NbMoO5 (space group P4/nmm), F substituting for O (next to 1 Nb), 1 in 20 | AM05 | density of states within about 0.4 eV of the Fermi energy: 0.342 states/eV per atom
MgVO3 (space group Cmcm), Ru substituting for V, 1 in 6 | HSE06 | computed widest band gap in the vicinity of the Fermi level: 3.139 eV | computed energy separation between the highest filled and lowest empty states: 3.139 eV | total magnetization of the cell: 7 μ_B | largest on-site spin moment: 1.058 μ_B